Be2SnSiAs4 [I-4] by r²SCAN => bulk modulus B 75 GPa